Formula  Space group  System  Method  Remark  Result
MnFePtNi  Pmmm, orthorhombic  shear strain of +2.25% between the [100] and [010] directions  DFT-PBEsol  -  average nearest-neighbor distance 2.556 angstrom; shortest center-to-vertex distance in the Ni coordination polyhedron 2.556 angstrom; maximum distance from Ni to its first-shell neighbors 2.614 angstrom
HfNi4Sn  F-43m, cubic  -1% (001) biaxial strain  DFT-r2SCAN  -  calculated energy band gap 0.00 eV
bismuth oxyselenide  I4/mmm, tetragonal  +1.6% (001) biaxial strain  DFT-PBEsol  without LO-TO splitting  maximum zone-center phonon frequency (no LO-TO splitting) 413 1/cm
ordered W0.25Mo0.75Se2  P-6m2, hexagonal  uniaxially strained by -1% along [1-100]  PBE+D3(BJ)  -  average lateral strain 0.184 %
TaNiGa2  I4/mmm, tetragonal  -  rev-vdW-DF2  -  DOS within ~0.2 eV of EF 1.222 states/eV per atom; mean Fermi speed 2.228 10⁵ m/s
ScInAl2N4  P3m1, trigonal  -  DFT-PBE  -  hole effective mass mh* harmonically averaged over directions 0.841 m_0
SnVSeTe3  P3m1  -  rev-vdW-DF2  -  DOS within ~0.2 eV of EF 0.503 states/eV per atom; spin polarization near the Fermi level -7.68 %; largest on-site spin moment 0.993 μB
Mg4CdZnO6  P2/m, monoclinic  -  HSE06@PBE  -  calculated min. direct gap 4.218 eV
NaLaCu10  P6/mmm  -  PET-OMat-S (machine-learned potential)  -  compression modulus 92 GPa
W2Re2S4TeSe3  Pm, monoclinic  -  DFT-PBE  -  calculated energy band gap 0.00 eV
vanadium(IV) oxide  Fm-3m, cubic  -  MACE-MPA-0 (machine-learned potential)  -  lowest Γ-point phonon frequency excluding acoustic modes (imaginary reported as negative) 184.4 1/cm
CdNiSi2O6  C2/c, monoclinic  -  DFT-r2SCAN  doubtful: it includes the strain energy of another functional's geometry  ΔEf -2.34 eV/atom